Calculated properties

the gas-phase reaction ZnMe(Me-amd) → ZnMe + Me-amd, Me-amd: N,N'-dimethylacetamidinato; a collision-limit estimate on CCSD(T)//PBE0-D3(BJ) (remark: not checked against measurements; the program warned about an electronic state); common logarithm of an upper bound on the high-pressure-limit rate constant in s⁻¹ at 200 °C: -23.5; common logarithm of an upper bound on the high-pressure-limit rate constant in s⁻¹ at 300 °C: -16.1; common logarithm of an upper bound on the high-pressure-limit rate constant in s⁻¹ at 400 °C: -10.9
HI* → H* + I* on NiAl(110) (Al/Ni-terminated) with 7.5 I/nm² preadsorbed, 0.94 nm² cell; rev-vdW-DF2 (remark: not checked against measurements; the layer rearranges into a higher form than its reference, and a lower one may exist); reaction energy with each species adsorbed separately: -0.21 eV
splitting of surface-bound AlH2(acac) into AlH2* and acac* at Ir(111), acac: acetylacetonate; harmonic transition-state theory on rev-vdW-DF2 (remark: this method missed its lab check on barriers; a bond is so stretched that an adsorbate may be little more than its pieces; the barrier may be far too high, as the path may not begin at the reactant's lowest pose); log10(k_1/s⁻¹), forward step, T = 200 °C: -12.9; log10(k_1/s⁻¹), forward step, T = 300 °C: -8.7; log10(k_1/s⁻¹), forward step, T = 400 °C: -5.7; log10 of the backward rate constant in site⁻¹ s⁻¹ at 300 °C and unit coverages: 5.0
aqueous cleavage of the Si-H bond of SiH-H on an edge of a ten-atom cage cut from silicon and capped with H, as on a (100) face (a cluster model of silicon) by OH⁻ with N(CH3)4⁺, 3 further explicit waters, etchant at 1 mol/L, its parts already together, an alternative to the lowest path found, associative path; ωB97M-V/SMD//B3LYP-D4 (remark: this method missed its lab check); Gibbs energy of activation at 25 °C taken as the largest increase from the reactants or any preceding minimum: 59.4 kJ/mol